First-principles data

Q: What does rev-vdW-DF2 give for Sn4BiAs2 (space group P1)?
A: The DOS within ~0.4 eV of EF is 0.285 states/eV per atom.

Q: What does r2SCAN meta-GGA give for monoclinic Co2 Mn3 Ni4 Pt3 (space group P2/m) (under +3.38% shear between [100] and [010])?
A: The DOS within ~0.4 eV of EF is 0.772 states/eV per atom, the spin polarisation near the Fermi level is -43.07 % and the largest local magnetic moment (spin contribution) is 3.725 μ_B.

Q: What does PET-MAD-S 1.6+D3(BJ) (machine-learned potential) give for trigonal Bi2 Ca1 O6 (space group P-31m) (+1% equibiaxial strain in (10-10))?
A: The mean atomic volume is 14.7 Å³/atom.

Task: estimate the PET-OMAD-S+D3(BJ) (machine-learned potential) result for orthorhombic Be1 Hg3 S3 Te1 (space group Amm2).
Answer: formation energy -0.32 eV atom⁻¹